r2SCAN meta-GGA predicts that LaAgTa<sub>2</sub>O<sub>7</sub> (lanthanum silver tantalum oxide) in #119 has a strongest infrared line of 196 cm-1, a strongest infrared line's intensity of 4161 km/mol, a total infrared intensity of 12919 km/mol and a highest polar longitudinal frequency of 898 cm-1.
r2SCAN meta-GGA gives Sr<sub>2</sub>GaVO<sub>6</sub> (strontium gallium vanadium oxide) in #225 a strongest infrared line of 194 cm-1, a strongest infrared line's intensity of 7744 km/mol, a total infrared intensity of 15430 km/mol and a highest polar longitudinal frequency of 745 cm-1.
r2SCAN and HSE06 predicts that SrGeRuO<sub>5</sub> in #15 has a strongest infrared line of 620 cm-1, a strongest infrared line's intensity of 5607 km/mol, a total infrared intensity of 10616 km/mol and a highest polar longitudinal frequency of 867 cm-1.
r2SCAN meta-GGA gives calcium hafnate in #148 a strongest infrared line of 301 cm-1, a strongest infrared line's intensity of 1705 km/mol, a total infrared intensity of 4246 km/mol and a highest polar longitudinal frequency of 686 cm-1.
r2SCAN+U+rVV10 and HSE06 gives Mn4SiO4(TeO3)Cl2 in P21/m a strongest infrared line of 940 cm-1, a strongest infrared line's intensity of 1067 km/mol, a total infrared intensity of 8368 km/mol and a highest polar longitudinal frequency of 983 cm-1.
r2SCAN meta-GGA predicts that zinc sulphide in #156 has a strongest infrared line of 273 cm-1, a strongest infrared line's intensity of 345 km/mol, a total infrared intensity of 535 km/mol and a highest polar longitudinal frequency of 343 cm-1. In the lab, ZnS (phase not stated) shows a zone-centre LO phonon of 347 cm⁻¹.
r2SCAN+U and HSE06 predicts that LiFePO4 in Cmcm has a strongest infrared line of 955 cm-1, a strongest infrared line's intensity of 1063 km/mol, a total infrared intensity of 4648 km/mol and a highest polar longitudinal frequency of 1160 cm-1.
r2SCAN meta-GGA gives cadmium selenite in #62 a strongest infrared line of 663 cm-1, a strongest infrared line's intensity of 738 km/mol, a total infrared intensity of 2606 km/mol and a highest polar longitudinal frequency of 797 cm-1.
r2SCAN+U and HSE06 gives ferrous sulfite in #62 a strongest infrared line of 842 cm-1, a strongest infrared line's intensity of 1015 km/mol, a total infrared intensity of 3098 km/mol and a highest polar longitudinal frequency of 989 cm-1.
r2SCAN meta-GGA gives Na<sub>2</sub>Mo<sub>2</sub>O<sub>5</sub>(SeO<sub>3</sub>)<sub>2</sub> in #15 a strongest infrared line of 581 cm-1, a strongest infrared line's intensity of 4240 km/mol, a total infrared intensity of 14437 km/mol and a highest polar longitudinal frequency of 991 cm-1.
r2SCAN meta-GGA predicts that SrMg2FeH8 in P-3m1 has a strongest infrared line of 649 cm-1, a strongest infrared line's intensity of 3641 km/mol, a total infrared intensity of 10627 km/mol and a highest polar longitudinal frequency of 1862 cm-1.
r2SCAN+rVV10 and r2SCAN predicts that Pt3P2S8 in P-3m1 has a strongest infrared line of 722 cm-1, a strongest infrared line's intensity of 1956 km/mol, a total infrared intensity of 2543 km/mol and a highest polar longitudinal frequency of 758 cm-1.
r2SCAN meta-GGA gives CaY<sub>2</sub>S<sub>4</sub> (calcium yttrium sulfide) in #62 a strongest infrared line of 192 cm-1, a strongest infrared line's intensity of 528 km/mol, a total infrared intensity of 3806 km/mol and a highest polar longitudinal frequency of 353 cm-1.
r2SCAN+rVV10 and r2SCAN gives Ag3TaS4 in P-43m a strongest infrared line of 373 cm-1, a strongest infrared line's intensity of 445 km/mol, a total infrared intensity of 509 km/mol and a highest polar longitudinal frequency of 383 cm-1.
r2SCAN meta-GGA gives Mg<sub>2</sub>InTaO<sub>6</sub> (magnesium indium tantalum oxide) in #146 a strongest infrared line of 466 cm-1, a strongest infrared line's intensity of 1784 km/mol, a total infrared intensity of 8948 km/mol and a highest polar longitudinal frequency of 781 cm-1.
r2SCAN meta-GGA predicts that PrBi<sub>2</sub>O<sub>4</sub>Br in #123 has a strongest infrared line of 261 cm-1, a strongest infrared line's intensity of 5118 km/mol, a total infrared intensity of 7432 km/mol and a highest polar longitudinal frequency of 521 cm-1.
r2SCAN+U and HSE06 predicts that Ba<sub>2</sub>V(BO<sub>3</sub>)<sub>2</sub> in #12 has a strongest infrared line of 1218 cm-1, a strongest infrared line's intensity of 2904 km/mol, a total infrared intensity of 8497 km/mol and a highest polar longitudinal frequency of 1339 cm-1.
r2SCAN+U and HSE06 gives trirutile Ta<sub>2</sub>VO<sub>6</sub> a strongest infrared line of 581 cm-1, a strongest infrared line's intensity of 2805 km/mol, a total infrared intensity of 13042 km/mol and a highest polar longitudinal frequency of 829 cm-1.
r2SCAN+U and HSE06 predicts that Cu<sub>2</sub>Co(AsO<sub>4</sub>)<sub>2</sub> in #2 has a strongest infrared line of 702 cm-1, a strongest infrared line's intensity of 1566 km/mol, a total infrared intensity of 7157 km/mol and a highest polar longitudinal frequency of 927 cm-1.
r2SCAN+U+rVV10 and HSE06 gives CrOBr in Pmmn a strongest infrared line of 520 cm-1, a strongest infrared line's intensity of 804 km/mol, a total infrared intensity of 1559 km/mol and a highest polar longitudinal frequency of 679 cm-1.
r2SCAN meta-GGA predicts that Ba<sub>6</sub>Lu<sub>2</sub>W<sub>3</sub>O<sub>18</sub> (barium lutetium tungsten oxide) in #166 has a strongest infrared line of 261 cm-1, a strongest infrared line's intensity of 7102 km/mol, a total infrared intensity of 31756 km/mol and a highest polar longitudinal frequency of 852 cm-1.
r2SCAN meta-GGA gives LiAlAs<sub>2</sub>O<sub>7</sub> in #5 a strongest infrared line of 847 cm-1, a strongest infrared line's intensity of 1046 km/mol, a total infrared intensity of 7404 km/mol and a highest polar longitudinal frequency of 1042 cm-1.
r2SCAN meta-GGA predicts that Cu<sub>6</sub>ZrWS<sub>8</sub> (copper zirconium tungsten sulfide) in #216 has a strongest infrared line of 415 cm-1, a strongest infrared line's intensity of 740 km/mol, a total infrared intensity of 1024 km/mol and a highest polar longitudinal frequency of 431 cm-1.
r2SCAN meta-GGA gives Rb<sub>6</sub>Si<sub>10</sub>O<sub>23</sub> in #38 a strongest infrared line of 1017 cm-1, a strongest infrared line's intensity of 3779 km/mol, a total infrared intensity of 24331 km/mol and a highest polar longitudinal frequency of 1155 cm-1.